Simulation summary

| Crystal | Symmetry | Case | Functional | Remark | Result |
|---|---|---|---|---|---|
| monoclinic HfO2 | P21/c | interstitial Ta, net spin 0 μB at charge +5 and 1 μB at charge +4 | hybrid DFT (HSE06) | the same atoms are lower as another defect; an unsure charge correction; the host also self-traps holes; such values missed their lab check | emission width at 0 K (hole capture at charge +4) 0.50 eV |
| InGaZnO4 | P2/m | Al on Zn's site next to a vacancy of O, with its cations ordered, on the O site with 3 In + 1 Zn neighbours at a mean 2.12 Å, net spin 1 μB at charge +2 and 0 μB at charge +1, in a metastable form at charge +1 | DD-r²SCAN | one charge is never the lowest (negative U); the pair isn't bound at some charges; such values missed their lab check | emission width at 0 K (hole capture at charge +1) 0.45 eV |
| α-quartz SiO₂ | #154 | Agᵢ center, total magnetic moment 1 μB for q = 0 and 0 μB for q = -1, metastable configuration at q = 0 | DFT (r2SCAN) | one charge is never the lowest (negative U); such values missed their lab check | emission width at 0 K (electron capture at charge 0) 0.62 eV; emission width at 0 K (hole capture at charge -1) 0.58 eV |
| diamond cubic Si | - | nearest-neighbor Pt_Si–Sn_Si pair, spin state with total moment 0 μB for defect charge 0 and 1 μB for defect charge -1 | hybrid DFT (HSE06) | the spin is unsure; such values missed their lab check | emission width at 0 K (hole capture at charge -1) 0.11 eV |
| m-ZrO₂ | - | Te_O center, O site, CN = 3 (Zr), d_avg = 2.09 Å, M = 1 μB (q = +1), 0 μB (q = 0) | hybrid DFT (HSE06) | it has rearranged away from the named sites; one charge is never the lowest (negative U); such values missed their lab check | emission width at 0 K (electron capture at charge +1) 0.50 eV |
| beta-Si3N4 | P63/m | Nb on Si's site, net spin 0 μB at charge -3 and 1 μB at charge -4, in a metastable form at charge -3 | DD-r²SCAN | one charge is never the lowest (negative U); an unsure charge correction; such values missed their lab check | emission width at 0 K (electron capture at charge -3) 0.53 eV; emission width at 0 K (hole capture at charge -4) 0.54 eV |
| β-Ga₂O₃ | - | C_O center, O site with 3 Ga ligands, mean bond length 1.91 Å, net spin moment 1 μB when the charge is +3 and 0 μB when it is +2, metastable geometry at charge +3 | HISS | it has rearranged away from the named sites; one charge is never the lowest (negative U); the host also self-traps holes; such values missed their lab check | emission width at 0 K (hole capture at charge +2) 0.58 eV |
| wurtzite ZnO | P63mc | K on Zn's site, net spin 1 μB at charge 0 and 0 μB at charge -1 | HISS | such values missed their lab check | emission width at 0 K (electron capture at charge 0) 0.47 eV |
| α-Al2O3 | R-3c | Cr on Al's site, net spin 2 μB at charge +1 and 3 μB at charge 0 | DD-r²SCAN | such values missed their lab check | emission width at 0 K (electron capture at charge +1) 0.82 eV |
| w-AlN | - | Hg_Al center, spin state with total moment 2 μB for defect charge +1 and 1 μB for defect charge 0 | hybrid DFT (HSE06) | such values missed their lab check | emission width at 0 K (electron capture at charge +1) 0.42 eV |
| A-La₂O₃ | - | Hᵢ center, total magnetic moment 1 μB for q = 0 and 0 μB for q = -1, metastable configuration at q = 0 | DD-r²SCAN | one charge is never the lowest (negative U); such values missed their lab check | emission width at 0 K (electron capture at charge 0) 0.52 eV |
| wurtzite GaN | - | nearest-neighbor V_Ga–V_N pair, spin state with total moment 1 μB for defect charge -1 and 0 μB for defect charge -2 | hybrid DFT (HSE06) | such values missed their lab check | emission width at 0 K (electron capture at charge -1) 0.43 eV |
| CuAu-I ordered InGaAs2 | P-4m2 | Tc on Ga's site, net spin 1 μB at charge +1 and 0 μB at charge 0 | hybrid DFT (HSE06) | such values missed their lab check | emission width at 0 K (electron capture at charge +1) 0.10 eV; emission width at 0 K (hole capture at charge 0) 0.09 eV |
| 4H-SiC | #186 | Irᵢ center, total magnetic moment 1 μB for q = +2 and 0 μB for q = +1, metastable configuration at q = +2 | hybrid DFT (HSE06) | one charge is never the lowest (negative U); such values missed their lab check | emission width at 0 K (electron capture at charge +2) 0.35 eV |
| bixbyite In2O3 | Ia-3 | Fe on In's site, on the In site with 6 O neighbours at a mean 2.19 Å, net spin 4 μB at charge +1 and 5 μB at charge 0 | HISS | such values missed their lab check | emission width at 0 K (electron capture at charge +1) 0.59 eV |